DFT results

At the DFT (r2SCAN) level, Pt6ZrY in P4/mmm shows a heat of formation of -1.1 eV atom⁻¹.